lead diselenide (Pa-3) was studied in GGA-PBEsol (remark: without LO-TO splitting), where its top zone-centre optical mode equals 265 cm⁻¹.
HfTaZn (Fmmm) was studied in MACE-MPA-0 (machine-learned potential) (remark: without LO-TO splitting), where its top zone-centre optical mode equals 196 cm⁻¹.